Computed values

PET-OMat-S+D3(BJ) (machine-learned potential) predicts that Cs substituting for K in K2LiScCl6 (I4/m) (1 in 10) has a substitutional energy of -0.1 eV. LDA predicts that the (010) surface of Na2Cu2CrTe4 (C2/m) (7.9 Å film) has a net magnetic moment μ of 0.3 μB per atom. MACE-MPA-0 (machine-learned potential) predicts that Mn_{Ni}^0 (site 1 of 5) in tetragonal MnNi14V (P4/mmm) (32-atom supercell, elemental reference states) has an E_form of -0.6 eV. GGA-PBEsol gives the (100) surface of tetragonal Ba2FO3Y (P4/nmm) (6.5 Å thin film) a CBM depth below vacuum of 1.2 eV. GGA-PBEsol gives rhombohedral Co3Nb2Ru (R-3m) a volume per atom of 13 Å³/atom. r²SCAN predicts that the (010) surface of AlCu (P21/m) (11.9 Å film) has an average distance from each atom to its closest neighbor of 2.482 Å, a height difference between the highest and lowest nuclei in the film of 10.11 Å and a shortest nearest-neighbor distance of 2.431 Å. LDA predicts that the (010) surface of monoclinic BiLa6Se5 (C2/m) (6.5 Å thin film) (remark: doubtful: it includes the strain energy of another functional's geometry) has an E_surf of 1.0 J m-2. Measurements on bulk TlSbS2 (P-1) find a smallest direct gap of 1.69 eV (300 K, reflectivity). sX-LDA gives the (001) surface of triclinic thallium antimony sulfide (11.2 Å thin film) a theoretical direct gap Eg,dir of 1.843 eV. GGA-PBEsol gives orthorhombic Hf2PZnZr (Cmc2_1) an average distance from Hf to its 4 nearest neighbors of 2.626 Å. GGA-PBEsol predicts that the (0001) surface of hexagonal Cu3Mg3Y (P6_3/m) (8.7 Å thin film) has an E_surf of 1.1 J m-2. LDA gives Y2Rh3Cu (R-3m) a density of states N(E) averaged over approximately EF ± 0.4 eV of 0.748 states/eV per atom. In experiments on InS (β, orthorhombic, Pnnm), the band gap is 2.07 eV (indirect). HSE06 predicts that tetragonal indium monosulfide (I4/mcm) has a theoretical bandgap energy of 0.7 eV. r²SCAN gives Na substituting for Ba (site 1 of 2) in hexagonal BaTiO3 (P63/mmc) (1 in 6) (remark: doubtful: the cell isn't fully relaxed) a total magnetization of the cell of 1 Bohr magnetons and a largest local spin magnetic moment μ_spin of 0.332 Bohr magnetons. HSE06 predicts that In substituting for Hg (site 2 of 2) in CdHg3Te4 (P-4m2) (1 in 12) (remark: doubtful: it includes the strain energy of another functional's geometry) has a substitutional energy of 0.2 eV. GGA-PBEsol gives the (100) surface of tetragonal Al2Ni2Sc (P4/nmm) (3.8 Å thin film) a work function φ of 3.9 eV. HSE03 gives Fe_{Ti} (6-fold site) in hexagonal AlN3Ti4 (P6_3/mmc) (4.17% Fe doping) (remark: doubtful: the moment doesn't fit the electron count, so bands are partly filled on this k-mesh) a theoretical electronic gap between occupied and empty levels of 0.000 eV, a total magnetization of the cell of 4.222 Bohr magnetons and a largest local spin magnetic moment μ_spin of 3.572 Bohr magnetons.